Calculated properties

KIrS2 [R-3m] by optB88-vdW → elastic constant C13 43.44 GPa, elastic constant C33 87.45 GPa, elastic constant C44 39.60 GPa, Poisson's ratio (Hill average) 0.257, longitudinal speed of sound in a polycrystal 4.671 km/s, transverse speed of sound in a polycrystal 2.673 km/s
tetragonal Ta2Mn [#140] by DFT-HSE06 → elastic constant C13 75.29 GPa, elastic constant C33 257.6 GPa, elastic constant C44 80.70 GPa, highest zone-centre vibration of the computed cell 334.2 cm⁻¹, largest spin moment on one atom 3.104 μB, Poisson's ratio (Hill average) 0.281
rhombohedral AlSiTe [#166] by rev-vdW-DF2 → elastic constant C13 10.05 GPa, elastic constant C33 39.79 GPa, elastic constant C44 12.04 GPa, Poisson's ratio (Hill average) 0.227
tetragonal Cs2CaMgP2 [#115] by DFT-PBEsol → elastic constant C13 14.86 GPa, elastic constant C33 32.21 GPa, elastic constant C44 11.51 GPa, Poisson's ratio (Hill average) 0.239, longitudinal speed of sound in a polycrystal 3.587 km/s, transverse speed of sound in a polycrystal 2.102 km/s
Sr2CaTe3 [P-3m1] by DFT-r2SCAN → elastic constant C13 24.83 GPa, elastic constant C33 60.31 GPa, elastic constant C44 29.92 GPa, Poisson's ratio (Hill average) 0.235, longitudinal speed of sound in a polycrystal 3.841 km/s, transverse speed of sound in a polycrystal 2.260 km/s
CsNaS [P-6m2] by DFT-PBEsol → elastic constant C13 7.27 GPa, elastic constant C33 31.26 GPa, elastic constant C44 7.80 GPa, Poisson's ratio (Hill average) 0.290, longitudinal speed of sound in a polycrystal 3.203 km/s, transverse speed of sound in a polycrystal 1.742 km/s
rhombohedral Ba2CN2O [#166] by DFT-PBEsol → elastic constant C13 49.21 GPa, elastic constant C33 111.3 GPa, elastic constant C44 6.65 GPa, Poisson's ratio (Hill average) 0.407, longitudinal speed of sound in a polycrystal 4.176 km/s, transverse speed of sound in a polycrystal 1.655 km/s
rhombohedral Ca2SbI [#166] by DFT-r2SCAN → elastic constant C13 15.54 GPa, elastic constant C33 41.21 GPa, elastic constant C44 14.00 GPa, Poisson's ratio (Hill average) 0.257, longitudinal speed of sound in a polycrystal 3.537 km/s, transverse speed of sound in a polycrystal 2.024 km/s
tetragonal CuAuAgIn [#119] by DFT-PBEsol → elastic constant C13 115.5 GPa, elastic constant C33 155.4 GPa, elastic constant C44 44.52 GPa, Poisson's ratio (Hill average) 0.396
trigonal SrCa2Sb2 [#164] by DFT-PBEsol → elastic constant C13 24.91 GPa, elastic constant C33 33.94 GPa, elastic constant C44 25.71 GPa, Poisson's ratio (Hill average) 0.276, longitudinal speed of sound in a polycrystal 3.771 km/s, transverse speed of sound in a polycrystal 2.096 km/s
trigonal ZrMo3S5Te3 [#156] by rVV10 → elastic constant C13 16.03 GPa, elastic constant C33 59.86 GPa, elastic constant C44 11.58 GPa, largest spin moment on one atom 0.199 μB, Poisson's ratio (Hill average) 0.326
rhombohedral BaMg2Cu [#160] by DFT-PBEsol → elastic constant C13 17.40 GPa, elastic constant C33 28.70 GPa, elastic constant C44 11.81 GPa, Drude plasma energy (mean over directions) 4.410 eV, Drude plasma energy (in the basal plane) 4.985 eV, Drude plasma energy (along c) 2.939 eV
tetragonal LiMg2NS [#123] by DFT-PBEsol → elastic constant C13 35.63 GPa, elastic constant C33 146.6 GPa, elastic constant C44 61.23 GPa, median energy of the optical transitions 5.698 eV, Poisson's ratio (Hill average) 0.185, longitudinal speed of sound in a polycrystal 8.410 km/s
rhombohedral Ba3Lu4O9 [#155] by DFT-PBEsol → elastic constant C13 59.87 GPa, elastic constant C33 228.3 GPa, elastic constant C44 43.84 GPa, Poisson's ratio (Hill average) 0.293, longitudinal speed of sound in a polycrystal 4.832 km/s, transverse speed of sound in a polycrystal 2.612 km/s
trigonal W2Cu [#164] by DFT-HSE06 → elastic constant C13 152.1 GPa, elastic constant C33 512.6 GPa, elastic constant C44 68.14 GPa, Poisson's ratio (Hill average) 0.347, longitudinal speed of sound in a polycrystal 4.816 km/s, transverse speed of sound in a polycrystal 2.329 km/s
TiGeAs [I4mm] by DFT-HSE06 → elastic constant C13 55.36 GPa, elastic constant C33 228.5 GPa, elastic constant C44 136.2 GPa, Poisson's ratio (Hill average) 0.138, longitudinal speed of sound in a polycrystal 6.308 km/s, transverse speed of sound in a polycrystal 4.088 km/s